DFT results

Y6SnS5 (space group C2/m) by r2SCAN → elastic constant (C11) 153 GPa, elastic constant (C12) 45.0 GPa, elastic constant (C13) 63.5 GPa, elastic constant (C22) 153 GPa, elastic constant (C23) 62.8 GPa, elastic constant (C33) 135 GPa
Eu2H3Br (space group P-3m1, trigonal) by r2SCAN shifted to the HSE06 gap → refractive index at 589 nm (across c) 2.75, refractive index at 589 nm (along c) 2.58
LiAgF5 (space group I-4, tetragonal) by r2SCAN → field gradient Vzz (Li) 0.04 ×10²¹ V/m², field gradient Vzz (Ag) -10.1 ×10²¹ V/m², field gradient's asymmetry (Ag) 0.00
PtIn7GeO8 (space group F-43m, cubic) by r2SCAN → unscreened plasma energy of free electrons 1.51 eV, lowest plasmon 0.54 eV, interband onset 1.83 eV, width of clear window above plasmon 1.29 eV, sunlight absorbed by an opaque piece 76 %, daylight through a 10 nm film 57 %
RaAu2F12 (space group P-4m2, tetragonal) by r2SCAN+rVV10 → field gradient Vzz (Ra) -6.23 ×10²¹ V/m², field gradient's asymmetry (Ra) 0.00
C3H8ClNO2 (space group P212121) by r2SCAN+rVV10 → nearest neighbours (H–O) 1.01 Å, nearest neighbours (H–N) 1.03 Å, nearest neighbours (C–H) 1.09 Å, nearest neighbours (C–O) 1.22 Å, nearest neighbours (H–Cl) 1.98 Å
Bi4SbS7 (space group Cm, monoclinic) by r2SCAN+rVV10 → volume 25 Å³/atom
Rb2MnFeCl6 (space group Immm, orthorhombic) by r2SCAN+U+rVV10 → effective density of valence states at 300 K 1.3e+20 per cm³, distance to the next valence band of its spin 0.62 eV, distance to the valence top of the other spin 0.97 eV
YAgTeS (space group P2_1, monoclinic) by r2SCAN+rVV10 → electrons per atom (filled shells, Ag 4d) 9.8, band centre from the valence band top (filled shells, Ag 4d) -4.34 eV, electrons per atom (filled shells, Y 4d) 1.8, electrons per atom (filled shells, Te 5s) 1.7, band centre from the valence band top (filled shells, Te 5s) -11.22 eV, electrons per atom (filled shells, Te 5p) 4.7
C9H6N2OS2 (space group P-1) by r2SCAN+rVV10 → electron effective mass 3.10 m_e
Sc2Mg2Ni3 (space group R-3m) by r2SCAN → nearest neighbours (Sc–Ni) 2.54 Å, nearest neighbours (Mg–Ni) 2.64 Å
Sc4NiPt2 (space group R-3m, rhombohedral) by r2SCAN → states at the Fermi level per eV per atom of its element (Sc 3d) 0.52, states at the Fermi level per eV per atom of its element (Ni 3d) 0.55, states at the Fermi level per eV per atom of its element (Pt 5d) 0.099
Na2TlCrCl8 (space group P2/m, monoclinic) by r2SCAN+U+rVV10 → formation energy -1.4 eV/atom
Hg2Mo2TeO9 (space group P2_1/c, monoclinic) by r2SCAN → electron effective mass 7.10 m_e
Ag3Br4 (space group I4_1/amd, tetragonal) by r2SCAN+rVV10 → states at the Fermi level per eV per atom of its element (Ag 4d) 0.59, states at the Fermi level per eV per atom of its element (Br 4p) 0.81
ZrTiNi (space group P4/nmm, tetragonal) by r2SCAN → interband ε2 (3 eV) 20, interband ε2 (5 eV) 9.0